MoN (molybdenum mononitride) (Pnma), F hopping between interstitial positions by RPBE on rescaled r2SCAN geometries (remark: not checked against measurements; the small cell strains the saddle, raising its energy) -> migration energy Em along [010] excluding zero-point energy 1.65 eV, Em along [010] (incl. r2SCAN ZPE) 1.63 eV